In3Ga2Sb5 (I-4m2); DFT (LDA) (remark: doubtful: it includes the strain energy of another functional's geometry); formation energy per atom -0.09 eV atom⁻¹
In4GeS3 (I4/mmm); DFT-PBEsol; formation energy per atom -0.36 eV atom⁻¹
Ag2HgGeTe2S2 (C2); vdW-DF3-opt2 (remark: doubtful: it includes the strain energy of another functional's geometry); formation energy per atom -0.14 eV atom⁻¹
Sn3GaN (Cmcm); MACE-MPA-0 (machine-learned potential) (remark: doubtful: it relaxed to a cell whose proportions differ from the given one's by over 8%); formation energy per atom 0.32 eV atom⁻¹
RbBeAs (P63/mmc); DFT-r2SCAN; formation energy per atom -0.49 eV atom⁻¹
Na2Se5 (C2/m); WC; formation energy per atom -0.52 eV atom⁻¹
ordered RuOBr0.5Cl1.5 (C2); vdW-DF-cx (remark: doubtful: it includes the strain energy of another functional's geometry); formation energy per atom -0.90 eV atom⁻¹
Ir2Co3PtAl2 (Pmmm); MACE-MPA-0 (machine-learned potential); formation energy per atom -0.34 eV atom⁻¹
CrNb3C2N2 (P3m1); r2SCAN+rVV10; formation energy per atom -0.66 eV atom⁻¹
MgZn6Se5Te2 (R3m); DFT-r2SCAN; formation energy per atom -0.80 eV atom⁻¹
RbSnBi (P63mc); N12; formation energy per atom -0.20 eV atom⁻¹
RuCoNiAl3 (P-3m1), P-3m1 ordering, 0% unlike pairs; SevenNet-l3i5 (machine-learned potential); formation energy per atom -0.70 eV atom⁻¹
VW3Se5Te3 (P3m1); DFT (LDA) (remark: doubtful); formation energy per atom -0.27 eV atom⁻¹
InNbCN (P-6m2); rVV10 (remark: doubtful: it includes the strain energy of another functional's geometry); formation energy per atom 0.17 eV atom⁻¹
SrPtSb2O6 (R3); DFT-HSE06 (remark: doubtful: it includes the strain energy of another functional's geometry); formation energy per atom -1.25 eV atom⁻¹
In6GaN2Sb5 (R3m); MACE-MPA-0 (machine-learned potential); formation energy per atom 0.20 eV atom⁻¹